Calculations on the reaction BCl3(g) → BCl2* + Cl* (dissociative adsorption; BCl2 goes to the Si rest atom and Cl to the Si adatom) at an adatom and the nearest rest atom (bare Si and bare Si) on clean Si(111)-2×2 with adatoms (in-plane supercell area of 1.54 nm²) with r²SCAN+rVV10 yield a zero-point correction to the activation barrier (from the adsorbed state) of -0.01 eV, a zero-point correction to the transition-state energy (relative to the separated reactants) of 0.00 eV, a zero-point correction to the adsorption energy before reaction of 0.01 eV and a zero-point correction to the reaction energy (from the separated reactants to the product) of 0.04 eV.
Calculations on the ligand transfer F* + Hacac → acac* + HF, which hands acac to a top Hf atom (originally bonded to 5 F and 1 O) on am-HfO2 with 6.7 F per nm² of surface (surface area of 1.19 nm² per cell) with r²SCAN+rVV10 (remark: one patch of a glass that a learned potential made; the saddle may be that of another motion; the surface is metastable, as it has a lower form) yield a zero-point correction to the activation barrier (from the adsorbed state) of -0.02 eV and a zero-point correction to the transition-state energy (relative to the separated reactants) of 0.01 eV.
With r²SCAN+rVV10, we obtain for the reaction SiH3CH3(g) → SiH2CH3* + H* (dissociative adsorption; SiH2CH3 goes to the Ge atom and H to the Si atom) at two neighbouring rebonded atoms at a step's foot (bare Si and bare Ge) on otherwise H-covered Si(001)-(2×1) with SB steps (rebonded) (A = 4.73 nm² per surface cell) a zero-point correction to the activation barrier (from the adsorbed state) of -0.04 eV, a zero-point correction to the transition-state energy (relative to the separated reactants) of -0.02 eV, a zero-point correction to the adsorption energy before reaction of 0.02 eV and a zero-point correction to the reaction energy (from the separated reactants to the product) of 0.04 eV.
With r²SCAN+rVV10, we obtain for the etch step (*Ge)2(*GeH)GeH + HCl(g) → (*Ge)2(*GeH)GeCl + H2(g) (HCl replacing H) on H-terminated Ge(100)-(2×1) (one H per dimer atom) (simulation cell of 1.28 nm²) a zero-point correction to the activation barrier (from the adsorbed state) of -0.04 eV, a zero-point correction to the transition-state energy (relative to the separated reactants) of -0.01 eV, a zero-point correction to the adsorption energy before reaction of 0.03 eV and a zero-point correction to the reaction energy (from the separated reactants to the separated products) of -0.08 eV.
With r²SCAN+rVV10, we obtain for the etch step (*O)3SiF + HF(g) → (*O)2SiF2 + *OH (HF breaking the Si-O back bond) on α-cristobalite SiO2(101) with 4.9 F per nm² (1.63 nm² cell) a zero-point correction to the activation barrier (from the adsorbed state) of -0.06 eV, a zero-point correction to the transition-state energy (relative to the separated reactants) of 0.01 eV, a zero-point correction to the adsorption energy before reaction of 0.06 eV and a zero-point correction to the reaction energy (from the separated reactants to the product) of 0.10 eV.
Calculations on the etch step *ZnF + HF(g) → *ZnF-F + H (on 1 O) (HF splitting its H-F bond) on fluorinated wurtzite ZnO(0001), with 5.6 bridging F per nm² (reactant geometry around one O of the site: r(O-Zn) = 1.93, 1.93, 1.93, 1.98 Å, in-plane cell area 1.08 nm²) with r²SCAN+rVV10 (remark: the polar slab has an unscreened field) yield a zero-point correction to the activation barrier (from the adsorbed state) of -0.06 eV, a zero-point correction to the transition-state energy (relative to the separated reactants) of -0.01 eV, a zero-point correction to the adsorption energy before reaction of 0.05 eV and a zero-point correction to the reaction energy (from the separated reactants to the product) of 0.09 eV.
Calculations on the reaction MoO2Cl2 → MoO2Cl* + Cl* (dissociative adsorption) on bare amorphous InGaZnO4 (1.16 nm² cell) with r²SCAN+rVV10 (remark: one patch of a glass that a learned potential made) yield a zero-point correction to the activation barrier (from the adsorbed state) of -0.02 eV, a zero-point correction to the transition-state energy (relative to the separated reactants) of 0.01 eV, a zero-point correction to the adsorption energy before reaction of 0.03 eV and a zero-point correction to the reaction energy (from the separated reactants to the product) of 0.02 eV.
With r²SCAN+rVV10, we obtain for the reaction C2H5* → H* + C2H4(g) (β-hydride elimination; the group's β H atom goes to a surface Ga atom that is two bonds from its site) at two neighbouring top atoms (Ga-C2H5 and Ga-H) on GaN(0001) surface with spectator H adatoms away from the reaction site (H on 3 of every 4 surface atoms, 1.05 nm² slab cell) a zero-point correction to the activation barrier of -0.13 eV and a zero-point correction to the reaction energy (to the separated products) of -0.18 eV.
With r²SCAN+rVV10, we obtain for the etch step CH3F(g) → CH3 (on 2 Ni) + F (on 1 Si) (CH3F breaking its C-F bond) on (010)-oriented NiSi with a bare surface (Pnma axes, b shorter than a and c) (surface area of 1.13 nm² per cell) (remark: the surface is metastable, as it has a lower form) a zero-point correction to the activation barrier (from the adsorbed state) of -0.08 eV, a zero-point correction to the transition-state energy (relative to the separated reactants) of -0.04 eV, a zero-point correction to the adsorption energy before reaction of 0.04 eV and a zero-point correction to the reaction energy (from the separated reactants to the product) of -0.05 eV.
Calculations on the etch step (*N)SnF3 + H2O(g) → *NH + SnF3(OH)(g) (H2O breaking the last Sn-N back bond; once the site has reacted with 2 HF; Sn in place of the reacting Si atom; the site also has a dative bond to *NH; the site also has a dative bond to *NH2) on β-Si3N4(0001) with 6.0 NH2 and 6.0 NH per nm² (1.50 nm² cell) with r²SCAN+rVV10 yield a zero-point correction to the activation barrier (from the adsorbed state) of -0.11 eV, a zero-point correction to the transition-state energy (relative to the separated reactants) of -0.02 eV, a zero-point correction to the adsorption energy before reaction of 0.09 eV and a zero-point correction to the reaction energy (from the separated reactants to the separated products) of 0.01 eV.
Calculations on the etch step (*C)3SiH + HCl(g) → (*C)2SiHCl + *CH (HCl breaking the Si-C back bond) on 4H-SiC(0001) slab whose top-layer Si atoms are each capped with a single H (simulation cell of 0.98 nm²) with r²SCAN+rVV10 (remark: on the hexagonally stacked one of this polytype's two terraces) yield a zero-point correction to the activation barrier (from the adsorbed state) of -0.02 eV, a zero-point correction to the transition-state energy (relative to the separated reactants) of -0.01 eV, a zero-point correction to the adsorption energy before reaction of 0 eV and a zero-point correction to the reaction energy (from the separated reactants to the product) of 0.16 eV.